Within DFT (PBEsol), Cs2Be2PAs (P-6m2) is found to have a V/N of 25 Å³/atom.

LaCo$_2$Ga$_2$B (P4/mmm) (strained +2.25% in shear between [100] and [001]) was studied in PET-OMat-S (machine-learned potential), where its E$_{strain}$ equals 1.836 meV per atom and its shear stress τ equals 1.687 GPa.

ordered HgPbTe$_{0.5}$Se$_{1.5}$ (Fmm2) was studied in MGGAC, where its calculated electronic band gap equals 0.8 eV.

Within SevenNet-l3i5 (machine-learned potential), Ba$_2$CuO$_2$F$_2$ (I4/mmm) (strained +3.6% in shear between [110] and [001]) is found to have an E$_{strain}$ of 1.702 meV per atom and a shear stress τ of 0.916 GPa.

Within HSE06+D3(BJ), GeS4Se4Sn2Ti (#1) is found to have a calculated electronic band gap of 0.9 eV.

Cu2ZnI4 (P-42m) was studied in revTPSS, where its heat of formation equals -0.3 eV atom⁻¹.

Within DFT-LDA, Ca$_3$Al$_2$S$_6$ (R3) is found to have a calculated electronic band gap of 2.3 eV.

B$_4$P$_3$Sb (P3m1) (+0.5% [1$\bar{1}$00] uniaxial strain) was studied in GFN1-xTB (tight binding), where its calculated electronic band gap equals 1.3 eV.

Within PET-OMat-S (machine-learned potential), La2Ag2SiZn (P3m1) is found to have a C$_{44}$ of 14.78 GPa and an isotropic Poisson ratio (VRH) of 0.362.

Ti2PtPdGa2 (P-6m2) (at 16 GPa) was studied in r2SCAN-L, where its V/N equals 14 Å³/atom.

Within HSE06+D3(BJ), ZrPt3S4Se4 (P3m1) is found to have a m$_e$* of 0.42 m0.

WTe$_3$Se$_8$ (R$\bar{3}$m) was studied in HISS, where its calculated electronic band gap equals 0.0 eV.